crystal	symmetry	system	method	volume [Å³ per atom]
Ba3Sr2CaPd3Ag3	#5	-	DFT-PBEsol	29.1
Sc2InB2N5	#160	1.5 GPa	MACE-MPA-0 (machine-learned potential)	12.4